Simulation summary

Within ωB97M-V//ωB97X-D3(BJ), the gas-phase dissociative ionization e⁻ + Si(NMe2)2(OH) → Si(NMe2)(OH) + NMe2⁺ (rearranged) + 2 e⁻ (remark: not checked against measurements) is found to have a thermodynamic threshold energy at 0 K of 7.47 eV.
Within r2SCAN-D4//ωB97X-D3(BJ), the gas-phase ion-pair formation e⁻ + W(CO)4(py) → W(CO)3(py)⁻ + CO⁺ + e⁻ (py: pyridine) (remark: not checked against measurements) is found to have a thermodynamic threshold energy at 0 K of 13.94 eV.
Within CCSD(T)//ωB97X-D3(BJ), the gas-phase dissociative electron attachment e⁻ + SiCpCl3 → SiCpCl2⁻ + Cl (remark: not checked against measurements) is found to have a thermodynamic threshold energy at 0 K of 2.13 eV.
Within PBE0-D3(BJ)//ωB97X-D3(BJ), the gas-phase dissociative ionization e⁻ + GeH(NMe2) → GeH + NMe2⁺ (rearranged) + 2 e⁻ (remark: not checked against measurements) is found to have a thermodynamic threshold energy at 0 K of 9.12 eV.
Within PBE0-D3(BJ)//ωB97X-D3(BJ), the gas-phase ion-pair formation e⁻ + S(NMe2)2 → S(NMe2)⁻ + NMe2⁺ (rearranged) + e⁻ (remark: not checked against measurements) is found to have a thermodynamic threshold energy at 0 K of 6.81 eV.
Within ωB97M-V//ωB97X-D3(BJ), the gas-phase dissociative electron attachment e⁻ + BMe2(dmae) → BMe(dmae)⁻ (rearranged) + CH3 (dmae: 2-dimethylaminoethoxo) (remark: not checked against measurements) is found to have a thermodynamic threshold energy at 0 K of 4.36 eV.
Within CCSD(T)//ωB97X-D3(BJ), the gas-phase ion-pair formation e⁻ + SeCl(OtBu) → SeCl⁻ + OtBu⁺ (rearranged) + e⁻ (remark: not checked against measurements) is found to have a thermodynamic threshold energy at 0 K of 5.98 eV.
the gas-phase ion-pair formation e⁻ + WCp(NO) → W(NO)⁺ + Cp⁻ + e⁻ was studied in CCSD(T)//ωB97X-D3(BJ) (remark: not checked against measurements; some of this molecule's thresholds have a large triples correction; a ground state's spin is unsure), where its thermodynamic threshold energy at 0 K equals 10.58 eV.